DFT results

short-circuited Ni(001)/wurtzite AlN(0001)/Ni(001) capacitor, 8 cation planes thick, fcc Ni strained to fit the film, abrupt single-domain model by RPBE on r2SCAN+rVV10 geometries (remark: the same calculation in r2SCAN+rVV10 missed its lab check; the electrode is strained by up to 5.8%; includes any change in the interface's bonding) => change in electron barrier height on polarisation reversal (pointing away from the electrode minus towards it) -0.12 eV
short-circuited Mo(110)/wurtzite Al$_{0.67}$Sc$_{0.33}$N(0001)/Mo(110) capacitor, 8 cation planes thick, ordered alloy with zigzag chains of the rarer cation, bcc Mo strained to fit the film, single domain, with Ti in place of the metal of the electrode's first plane at its top interface, at the top electrode by spin-polarized r2SCAN+rVV10 on geometries relaxed without spin (remark: the same calculation in r2SCAN+rVV10 missed its lab check; an interface reacted; includes any change in the interface's bonding) => change in electron barrier height on polarisation reversal (pointing away from the electrode minus towards it) -0.36 eV
MFM capacitor at V = 0 (film: Pca21 HfO$_2$ (111), both electrodes: Ru (0001)), 6 cation planes thick, hcp Ru strained to fit the film, abrupt single-domain model, polarization counted from cubic fluorite, with 1/2 H added for each outermost cation at its top interface, at the top electrode by TASK on r2SCAN+rVV10 geometries (remark: the same calculation in r2SCAN+rVV10 missed its lab check; includes any change in the interface's bonding) => change in electron barrier height on polarisation reversal (pointing away from the electrode minus towards it) 0.08 eV
MFM capacitor at V = 0 (film: Pca21 Hf$_{0.5}$Zr$_{0.5}$O$_2$ (111), both electrodes: Ru (0001)), 6 cation planes thick, ordered alloy, hcp Ru strained to fit the film, abrupt single-domain model, polarization counted from cubic fluorite, with Sc in place of all the outermost cations and 1/2 O removed for each outermost cation at its top interface, at the bottom electrode by r2SCAN+rVV10 (remark: this method missed its lab check; includes any change in the interface's bonding) => change in electron barrier height on polarisation reversal (pointing away from the electrode minus towards it) -0.18 eV, effective screening length λ$_{eff}$ -0.025 Å
(0001)-oriented wurtzite-type Al$_{0.86}$Sc$_{0.14}$N between Co(0001) electrodes at zero bias, 8 cation planes thick, ordered alloy with zigzag chains of the rarer cation, hcp Co strained to fit the film, abrupt single-domain model by PBEsol with a finer k-mesh on r2SCAN+rVV10 geometries (remark: the same calculation in r2SCAN+rVV10 missed its lab check; an electrode reconstructed; includes any change in the interface's bonding) => change in electron barrier height on polarisation reversal (pointing away from the electrode minus towards it) -0.20 eV
a shorted capacitor of polar (Pca21) Hf0.5Zr0.5O2 (001) on Ti-ended TiN(111) and under Nb-ended NbN(111), 8 cation planes thick, ordered alloy, rock-salt TiN and rock-salt NbN strained to fit the film, abrupt single-domain model, polarization counted from cubic fluorite, at the top electrode by PBEsol on r2SCAN+rVV10 geometries (remark: the same calculation in r2SCAN+rVV10 missed its lab check; an electrode reconstructed; a band edge may be pinned at the Fermi level; electrons in the film probably pin an interface's barrier; includes any change in the interface's bonding) => change in electron barrier height on polarisation reversal (pointing away from the electrode minus towards it) 0.53 eV
a shorted capacitor of polar (Pca21) Hf0.5Zr0.5O2 (001) between W(110) electrodes, 8 cation planes thick, ordered alloy, bcc W strained to fit the film, single domain, polarization counted from cubic fluorite, with Si in place of all the outermost cations at its top interface, at the bottom electrode by TASK on r2SCAN+rVV10 geometries (remark: the same calculation in r2SCAN+rVV10 missed its lab check; an interface reacted; includes any change in the interface's bonding) => change in electron barrier height on polarisation reversal (pointing away from the electrode minus towards it) -0.63 eV
a shorted capacitor of polar (Pca21) Hf0.5Zr0.5O2 (001) between Mo(110) electrodes, 8 cation planes thick, ordered alloy, at -2% biaxial strain, bcc Mo strained to fit the film, abrupt single-domain model, polarization counted from cubic fluorite by TASK on r2SCAN+rVV10 geometries (remark: the same calculation in r2SCAN+rVV10 missed its lab check; includes any change in the interface's bonding) => change in electron barrier height on polarisation reversal (pointing away from the electrode minus towards it) -0.27 eV
a shorted capacitor of polar (Pca21) Hf0.5Zr0.5O2 (001) between Ti-ended TiN(111) electrodes, 8 cation planes thick, ordered alloy, rock-salt TiN strained to fit the film, single domain, polarization counted from cubic fluorite, with Sn in place of all the outermost cations at its top interface, at the top electrode by RPBE on r2SCAN+rVV10 geometries (remark: the same calculation in r2SCAN+rVV10 missed its lab check; an interface reacted; includes any change in the interface's bonding) => change in electron barrier height on polarisation reversal (pointing away from the electrode minus towards it) 0.76 eV
a shorted capacitor of polar (Pca21) ZrO2 (001) between Ta-ended TaN(111) electrodes, 8 cation planes thick, rock-salt TaN strained to fit the film, abrupt single-domain model, polarization counted from cubic fluorite by LDA on r2SCAN+rVV10 geometries (remark: the same calculation in r2SCAN+rVV10 missed its lab check; an electrode reconstructed; includes any change in the interface's bonding) => change in electron barrier height on polarisation reversal (pointing away from the electrode minus towards it) -0.69 eV
T-phase (P4mm) PbZr$_{0.5}$Ti$_{0.5}$O$_3$ (001) layer between two grounded Rh (001) contacts, 17 cation planes thick, ending in PbO, ordered alloy, fcc Rh strained to fit the film, single domain by RPBE on r2SCAN+rVV10 geometries (remark: the same calculation in r2SCAN+rVV10 missed its lab check; the electrode is strained by up to 6.0%; an interface reacted; includes any change in the interface's bonding) => change in electron barrier height on polarisation reversal (pointing away from the electrode minus towards it) -0.01 eV
short-circuited MoN(0001)/Al$_{0.86}$B$_{0.14}$N(0001)/MoN(0001) capacitor with a wurtzite film and N-terminated electrodes, 8 cation planes thick, ordered alloy with zigzag chains of the rarer cation, NiAs-type MoN strained to fit the film, abrupt single-domain model by LDA on r2SCAN+rVV10 geometries (remark: the same calculation in r2SCAN+rVV10 missed its lab check; the electrode is strained by up to 6.4%; an electrode reconstructed; sensitive to spin; includes any change in the interface's bonding) => change in electron barrier height on polarisation reversal (pointing away from the electrode minus towards it) 1.37 eV
short-circuited Ta(110)/wurtzite ZnO(0001)/Ta(110) capacitor, 8 cation planes thick, bcc Ta strained to fit the film, single domain by RPBE on r2SCAN+rVV10 geometries (remark: the same calculation in r2SCAN+rVV10 missed its lab check; an electrode reconstructed; an interface reacted; a band edge is near the Fermi level in r2SCAN+rVV10, so carriers may spill into the film; includes any change in the interface's bonding) => change in electron barrier height on polarisation reversal (pointing away from the electrode minus towards it) -0.56 eV
ferroelectric Pca2_1 ZrO$_2$(001) film sandwiched between Ti-terminated TiN(111) electrodes under short-circuit conditions, 8 cation planes thick, rock-salt TiN strained to fit the film, abrupt single-domain model, polarization counted from cubic fluorite, with 1/2 O removed for each outermost cation at its top interface, at the bottom electrode by PBEsol with a finer k-mesh on r2SCAN+rVV10 geometries (remark: the same calculation in r2SCAN+rVV10 missed its lab check; a band edge is near the Fermi level in r2SCAN+rVV10, so carriers may spill into the film; electrons in the film probably pin an interface's barrier; includes any change in the interface's bonding) => change in electron barrier height on polarisation reversal (pointing away from the electrode minus towards it) 0.19 eV
shorted MIM capacitor with a wurtzite GaN(0001) layer and SrIrO$_3$(001) electrodes (IrO$_2$ termination), 8 cation planes thick, cubic perovskite SrIrO3 strained to fit the film, single domain by RPBE on r2SCAN+rVV10 geometries (remark: the same calculation in r2SCAN+rVV10 missed its lab check; an electrode reconstructed; an interface reacted; sensitive to spin; includes any change in the interface's bonding) => change in electron barrier height on polarisation reversal (pointing away from the electrode minus towards it) 0.17 eV
(001)-oriented tetragonal PbZr$_{0.5}$Ti$_{0.5}$O$_3$ film (P4mm) sandwiched between shorted oxygen-terminated RuO$_2$(101) electrodes, 11 cation planes thick, ending in (Zr,Ti)O2, ordered alloy, rutile RuO2 strained to fit the film, abrupt single-domain model by RPBE on r2SCAN+rVV10 geometries (remark: the same calculation in r2SCAN+rVV10 missed its lab check; the electrode is strained by up to 5.5%; an electrode reconstructed; sensitive to spin; includes any change in the interface's bonding) => change in electron barrier height on polarisation reversal (pointing away from the electrode minus towards it) 1.09 eV
a shorted capacitor of wurtzite ZnO (0001) between N-ended HfN(111) electrodes, 8 cation planes thick, rock-salt HfN strained to fit the film, abrupt single-domain model by LDA on r2SCAN+rVV10 geometries (remark: the same calculation in r2SCAN+rVV10 missed its lab check; an electrode reconstructed; sensitive to the k-mesh; carriers spilled into the film in r2SCAN+rVV10, so barriers and fields reflect a pinned band edge, not the interface; includes any change in the interface's bonding) => change in electron barrier height on polarisation reversal (pointing away from the electrode minus towards it) -0.84 eV
short-circuited Nb(111)/wurtzite AlN(0001)/Nb(111) capacitor, 8 cation planes thick, bcc Nb strained to fit the film, abrupt single-domain model by PBEsol with a finer k-mesh on r2SCAN+rVV10 geometries (remark: the same calculation in r2SCAN+rVV10 missed its lab check; an electrode reconstructed; includes any change in the interface's bonding) => change in electron barrier height on polarisation reversal (pointing away from the electrode minus towards it) -0.19 eV
short-circuited Pt(111)/wurtzite AlN(0001)/Pt(111) capacitor, 8 cation planes thick, fcc Pt strained to fit the film, single domain, with 1/3 F added for each outermost cation at its top interface, at the top electrode by TASK on r2SCAN+rVV10 geometries (remark: the same calculation in r2SCAN+rVV10 missed its lab check; an electrode reconstructed; an interface reacted; includes any change in the interface's bonding) => change in electron barrier height on polarisation reversal (pointing away from the electrode minus towards it) 0.22 eV
MFM capacitor at V = 0 (film: Pca21 HfO$_2$ (001), both electrodes: Mo (110)), 8 cation planes thick, bcc Mo strained to fit the film, abrupt single-domain model, polarization counted from cubic fluorite, with 1/2 O added for each outermost cation at its top interface, at the bottom electrode by PBEsol on r2SCAN+rVV10 geometries (remark: the same calculation in r2SCAN+rVV10 missed its lab check; includes any change in the interface's bonding) => change in electron barrier height on polarisation reversal (pointing away from the electrode minus towards it) -0.53 eV
MFM capacitor at V = 0 (film: Pca21 Hf$_{0.5}$Zr$_{0.5}$O$_2$ (001), both electrodes: Ag (111)), 8 cation planes thick, ordered alloy, fcc Ag strained to fit the film, abrupt single-domain model, polarization counted from cubic fluorite by r2SCAN+rVV10 (remark: this method missed its lab check; includes any change in the interface's bonding) => change in electron barrier height on polarisation reversal (pointing away from the electrode minus towards it) -0.58 eV, effective screening length λ$_{eff}$ -0.042 Å
MFM capacitor at V = 0 (film: Pca21 ZrO$_2$ (111), both electrodes: Ru (0001)), 6 cation planes thick, hcp Ru strained to fit the film, abrupt single-domain model, polarization counted from cubic fluorite, with 1/2 O removed and 1/2 F added for each outermost cation at its top interface, at the bottom electrode by PBEsol with a finer k-mesh on r2SCAN+rVV10 geometries (remark: the same calculation in r2SCAN+rVV10 missed its lab check; includes any change in the interface's bonding) => change in electron barrier height on polarisation reversal (pointing away from the electrode minus towards it) -0.24 eV
ferroelectric Pca2_1 HfO$_2$(001) film sandwiched between Nb-terminated NbN(111) electrodes under short-circuit conditions, 8 cation planes thick, rock-salt NbN strained to fit the film, abrupt single-domain model, polarization counted from cubic fluorite by r2SCAN+rVV10 (remark: this method missed its lab check; includes any change in the interface's bonding) => change in electron barrier height on polarisation reversal (pointing away from the electrode minus towards it) -0.85 eV, effective screening length λ$_{eff}$ -0.059 Å
MFM capacitor at V = 0 (film: Pca21 ZrO$_2$ (001), both electrodes: Mo (110)), 8 cation planes thick, bcc Mo strained to fit the film, abrupt single-domain model, polarization counted from cubic fluorite, with 1/2 O removed and 1/2 N added for each outermost cation at its top interface, at the top electrode by RPBE on r2SCAN+rVV10 geometries (remark: the same calculation in r2SCAN+rVV10 missed its lab check; includes any change in the interface's bonding) => change in electron barrier height on polarisation reversal (pointing away from the electrode minus towards it) 0.58 eV
a shorted capacitor of polar (Pca21) Hf0.5Zr0.5O2 (001) between RuAl(110) electrodes, 8 cation planes thick, ordered alloy, CsCl-type RuAl strained to fit the film, abrupt single-domain model, polarization counted from cubic fluorite, with 1 O added for each outermost cation at its top interface, at the top electrode by PBEsol on r2SCAN+rVV10 geometries (remark: the same calculation in r2SCAN+rVV10 missed its lab check; an electrode reconstructed; includes any change in the interface's bonding) => change in electron barrier height on polarisation reversal (pointing away from the electrode minus towards it) 0.10 eV
a shorted capacitor of polar (Pca21) Hf0.5Zr0.5O2 (001) between O-ended RuO2(100) electrodes, 8 cation planes thick, ordered alloy, rutile RuO2 strained to fit the film, abrupt single-domain model, polarization counted from cubic fluorite, with 1/2 O removed and 1/2 N added for each outermost cation at its top interface, at the top electrode by PBEsol with a finer k-mesh on r2SCAN+rVV10 geometries (remark: the same calculation in r2SCAN+rVV10 missed its lab check; an electrode reconstructed; sensitive to spin; includes any change in the interface's bonding) => change in electron barrier height on polarisation reversal (pointing away from the electrode minus towards it) 0.87 eV
a shorted capacitor of polar (Pca21) HfO2 (001) between Ti-ended TiN(111) electrodes, 8 cation planes thick, rock-salt TiN strained to fit the film, abrupt single-domain model, polarization counted from cubic fluorite, with 1/2 O added for each outermost cation at its top interface, at the bottom electrode by TASK on r2SCAN+rVV10 geometries (remark: the same calculation in r2SCAN+rVV10 missed its lab check; includes any change in the interface's bonding) => change in electron barrier height on polarisation reversal (pointing away from the electrode minus towards it) -0.25 eV
ferroelectric orthorhombic (Pca2_1) Hf$_{0.5}$Zr$_{0.5}$O$_2$(111) sandwiched between short-circuited Ir(111) electrodes, 6 cation planes thick, ordered alloy, fcc Ir strained to fit the film, abrupt single-domain model, polarization counted from cubic fluorite, with 1/2 O added and 1/2 H added for each outermost cation at its top interface, at the bottom electrode by LDA on r2SCAN+rVV10 geometries (remark: the same calculation in r2SCAN+rVV10 missed its lab check; includes any change in the interface's bonding) => change in electron barrier height on polarisation reversal (pointing away from the electrode minus towards it) -0.08 eV
tetragonal-phase (P4mm) PbTiO$_3$(001) with RuO$_2$-terminated SrRuO$_3$(001) top and bottom contacts shorted together, 17 cation planes thick, ending in PbO, cubic perovskite SrRuO3 strained to fit the film, abrupt single-domain model, with Ca in place of all the outermost cations at its top interface, at the bottom electrode by LDA on r2SCAN+rVV10 geometries (remark: the same calculation in r2SCAN+rVV10 missed its lab check; sensitive to spin; a band edge is near the Fermi level in r2SCAN+rVV10, so carriers may spill into the film; includes any change in the interface's bonding) => change in electron barrier height on polarisation reversal (pointing away from the electrode minus towards it) 1.05 eV
ferroelectric Pca2_1 Hf$_{0.5}$Zr$_{0.5}$O$_2$(001) film sandwiched between Ta-terminated TaN(111) electrodes under short-circuit conditions, 8 cation planes thick, ordered alloy, rock-salt TaN strained to fit the film, abrupt single-domain model, polarization counted from cubic fluorite, with 1/2 F added for each outermost cation at its top interface, at the top electrode by PBEsol with a finer k-mesh on r2SCAN+rVV10 geometries (remark: the same calculation in r2SCAN+rVV10 missed its lab check; an electrode reconstructed; includes any change in the interface's bonding) => change in electron barrier height on polarisation reversal (pointing away from the electrode minus towards it) 0.42 eV
MFM capacitor at V = 0 (film: Pca21 HfO$_2$ (001), both electrodes: Cu (111)), 8 cation planes thick, fcc Cu strained to fit the film, abrupt single-domain model, polarization counted from cubic fluorite by RPBE on r2SCAN+rVV10 geometries (remark: the same calculation in r2SCAN+rVV10 missed its lab check; the electrode is strained by up to 5.3%; includes any change in the interface's bonding) => change in electron barrier height on polarisation reversal (pointing away from the electrode minus towards it) -0.57 eV
(0001)-oriented wurtzite-type AlN between Ru(0001) electrodes at zero bias, 16 cation planes thick, hcp Ru strained to fit the film, abrupt single-domain model by RPBE on r2SCAN+rVV10 geometries (remark: the same calculation in r2SCAN+rVV10 missed its lab check; sensitive to the k-mesh; includes any change in the interface's bonding) => change in electron barrier height on polarisation reversal (pointing away from the electrode minus towards it) -0.15 eV